formula & symmetry & system & theory & remark & result \\
\hline
amorphous SiO2 with 4.1 Si-CH3 per nm² & - & etch step (*O)3Si(CH3) + HF(g) + NH3(g) → (*O)2SiF(CH3) + *OH + NH3(g) (HF breaking the Si-O back bond, with NH3 as the proton's relay), at the Si that starts bonded to O at 1.61, O at 1.64, O at 1.66 and C at 1.84 Å, whose 1.66 Å bond breaks, 1.45 nm² cell & HSE06-D3(BJ)//r2SCAN+rVV10 with a ωB97M-V cluster correction & r2SCAN+rVV10 missed its lab check on barriers; may include the release of crowding strain; one patch of a glass that a learned potential made; one site of one small amorphous model & activation barrier relative to the adsorbed reactants 0.46 eV; E(TS) − E(separated reactants) -0.66 eV; E$_a$,rev (from adsorbed products) 1.59 eV \\
ZnS & F-43m & (110) slab, Zn site 1.94 Å under the highest surface atom, optimized 1×1 slab, 19.1 Å thick, cut between layers with spacing d = 1.91 Å, Zn + S termination at both top and bottom & r²SCAN & - & outward displacement from the ideal bulk position 0.08 Å; magnitude of the lateral shift from the unrelaxed bulk position 0.01 Å; Bader effective charge Q 0.93 e; d$_{min}$(Zn-S) 2.316 Å \\